{"compound": "Al2SbAs", "space_group": "P-4m2", "system": "Ga on Al's site, an ordered alloy", "method": "r²SCAN+rVV10 with HSE06 band edges", "single stable charge state of the dopant [e]": 0.00}
{"compound": "cubic Ga7AlAs8", "space_group": "F-43m", "system": "Pd_i, ordered alloy", "method": "r²SCAN with HSE06 band edges", "remark": "a lower state may be missing; a further charge may be stable", "single stable charge state of the dopant [e]": 0.00}
{"compound": "YAG (Y3Al5O12)", "space_group": "Ia-3d", "system": "Gd_Al, Wyckoff 16a site, 6-fold coordinated by O, mean neighbour distance 1.92 Å", "method": "r²SCAN with HSE06 band edges", "single stable charge state of the dopant [e]": 0.00}
{"compound": "ZnSe", "system": "Cd_Zn", "method": "r²SCAN with HSE06 band edges", "single stable charge state of the dopant [e]": 0.00}